[BLYP] CaIn₈La₃ (space group R3m, no. 160): density of states within about 0.4 eV of the Fermi level = 0.646 states/eV per atom
[AM05] NiSiY (space group I4₁md, no. 109), Cu incorporated on the Ni sublattice, 1 out of 10: density of states within about 0.4 eV of the Fermi level = 0.710 states/eV per atom